Simulation summary

3C-SiC (F-43m, No. 216), Ga_Si, 1/16 substitution by DFT-PBE (remark: doubtful: it includes the strain energy of another functional's geometry) → substitution energy 2.57 eV
2H-WSe2 (P63/mmc), Bi substituting for Se, 1 in 16 by DFT-r2SCAN (remark: doubtful: it includes the strain energy of another functional's geometry) → substitution energy 2.62 eV
Li2MgBi (P4/mmm), In substituting for Bi, 1 in 8 by PET-OMat-S (machine-learned potential) → substitution energy 0.57 eV
Cd2HgS3 (P3m1, No. 156), In_Hg (site 2 of 2), 1/6 substitution by DFT-PBE (remark: doubtful: it includes the strain energy of another functional's geometry) → substitution energy -0.58 eV
ordered AlP0.5As0.5 (P3m1, No. 156), Sn_Al (next to 3 As and 1 P), 1/18 substitution by rSCAN (remark: doubtful: it includes the strain energy of another functional's geometry) → substitution energy 2.31 eV
Ti2AlC MAX phase, Zr_Ti, 1/16 substitution by LAK (remark: doubtful: it includes the strain energy of another functional's geometry) → substitution energy 0.44 eV
ordered Hg0.5Zn0.5S (P3m1, No. 156), Cl_S (site 1 of 6), 1/18 substitution by DFT-r2SCAN → substitution energy -0.01 eV
Au (Fm-3m), Ni substituting for Au, 1 in 27 by MACE-MPA-0 (machine-learned potential) → substitution energy 0.44 eV
AlB2-type HfB2 (P6/mmm, No. 191), Ga_B, 1/16 substitution by rSCAN (remark: doubtful: it includes the strain energy of another functional's geometry) → substitution energy 3.26 eV
ThCu2Si2 (I4/mmm, No. 139), La_Th, 1/5 substitution by r2SCAN+D3(BJ)-ATM → substitution energy -0.20 eV
Fe2OSe (Cmmm), As substituting for O, 1 in 8 by DFT-PBEsol → substitution energy 3.58 eV
Ga4SnO8 (C2/m, No. 12), Pb_Ga (4-fold site), 1/8 substitution by PET-MAD-S 1.6 (machine-learned potential) → substitution energy 4.18 eV
rock-salt CsF, Ba_Cs, 1/16 substitution by PET-OMat-S (machine-learned potential) → substitution energy -0.88 eV
MgCdZn3O5 (R3m, No. 160), Sn_Cd, 1/4 substitution by PET-MAD-S 1.6 (machine-learned potential) → substitution energy 0.04 eV
SnGe2 (P-3m1), Sb substituting for Sn, 1 in 8 by DFT-PBE → substitution energy 0.11 eV
ordered Hf0.5Zr0.5S2 (P-3m1, No. 164), As_S (next to 3 Hf), 1-in-16 doping, with +1.5% equibiaxial strain parallel to (0001) by DFT-PBE (remark: doubtful: it includes the strain energy of another functional's geometry) → substitution energy 2.78 eV
TeSe (P3221, No. 154), P_Se, 1-in-12 doping, with +1.6% equibiaxial strain parallel to (0001) by PBE+D3(BJ) → substitution energy 0.65 eV
MgScAlO4 (R3m, No. 160), Sn_Al, +0.5% biaxial strain in the (0001) plane (indexed on the ordered cell), 1 in 4 by PET-OMat-S (machine-learned potential) → substitution energy 5.40 eV
CdHgSeTe (R3m), Cl substituting for Se, 1 in 7 by SevenNet-l3i5 (machine-learned potential) → substitution energy -0.39 eV
ordered MgS0.5Se0.5 (R3m, No. 160), Sb_Mg (next to 3 S and 1 Se), 1/14 substitution by DFT (LDA) (remark: doubtful: it includes the strain energy of another functional's geometry) → substitution energy 3.99 eV
MoRu (P-6m2), Nb substituting for Mo, 1 in 18 by DFT-PBEsol → substitution energy -0.01 eV
Mo3Sb7 (Im-3m, No. 229), Pb_Sb (7-fold site), 1/28 substitution by DFT-PBE → substitution energy 1.07 eV
In2ScAlO6 (P-6m2, No. 187), F_O (next to 1 Al), 1/18 substitution by DFT-PBEsol → substitution energy 0.55 eV
cubic diamond (C), Si_C, 1/54 substitution by SCAN (remark: doubtful: it includes the strain energy of another functional's geometry) → substitution energy 4.36 eV